DFT results

Crystal  Symmetry  System  Theory  off-centre shift of rhenium relative to the lattice site [Å]
wurtzite AlN  P63mc  Re on Al's site, neutral  r2SCAN  0.41